When the vacancy left by removing a top Cu atom (originally bonded to 3 Br) and 1 Br on CuBr (110) (1.78 nm² cell) is calculated with HSE06-D3(BJ)//r2SCAN+rVV10 (remark: not checked against measurements; the whole slab distorted, so it may not be the real surface), the change in energy once the other metal atoms can change sites is 0.18 eV.